DFT results

1. N_O defect in a-In-Ga-Zn-O with a cation ratio of In:Ga:Zn = 10:1:1, at an O site originally bonded to In at 2.09 Å, In at 2.15 Å, In at 2.26 Å, In at 2.42 Å: r²SCAN (remark: a learned potential made the glass; not checked against measurements, and a related check on crystals missed; a single hole may be bound too weakly; one site in one model; includes a lasting rearrangement of the glass) effective correlation energy U -0.07 eV
2. interstitial H near the Al2O3/GaN(0001) interface, 5.1 Å into the GaN from interface 2, the N face, (000-1), of GaN against Al2O3, bonded to 1 N at charge +1, bonded to 3 Ga at charge -1: HISS (remark: one site in one model; the same calculation in HSE06 missed its lab check) effective correlation energy U (charge 0) -2.28 eV
3. an interstitial O2 molecule in amorphous In-Ga oxide (In:Ga = 3:1), at a site beside a void where it rests at charge 0 as a triplet O2 molecule, with O bonded to In at 2.64 Å, and O bonded to In at 2.51 Å, In at 2.51 Å: DD-PBE0 (remark: a learned potential made the glass; not checked against measurements, and a related check on crystals missed; one site in one model; includes a lasting rearrangement of the glass) effective correlation energy U 1.04 eV
4. near-interface hydrogen interstitial in SiO2/Si(001) model 2, 0.1 Å into the Si from interface 2, bonded to 2 Si at charge +1, bonded to 1 Si at charge -1: TASK (remark: one site in one model; includes a wider rearrangement of the stack; the same calculation in HSE06 missed its lab check) effective correlation energy U (charge 0) 0.37 eV